First-principles data

We ran r²SCAN on GeNa2O6Te (space group R3, rhombohedral) and found that its mass density is 4.74 g/cm³, its E_hull (compound itself excluded from the hull) is -46 meV atom⁻¹ and its cohesion energy is 4.22 eV/atom.
We ran r²SCAN+rVV10 on Se2Te (space group P-3m1, trigonal) and found that its mass density is 5.76 g/cm³ and its cohesion energy is 2.64 eV/atom.
When LuPaIr2 (space group P21/c) is calculated with r²SCAN, the mass density is 16.07 g/cm³, the E_hull (compound itself excluded from the hull) is -16 meV atom⁻¹, the cohesion energy is 7.25 eV/atom and the Fermi-level density of states is 0.77 per eV per atom.
When AuKS (space group Cmcm, orthorhombic) is calculated with GGA-PBE, the mass density is 4.98 g/cm³, the E_hull (compound itself excluded from the hull) is 10 meV atom⁻¹ and the cohesion energy is 3.11 eV/atom.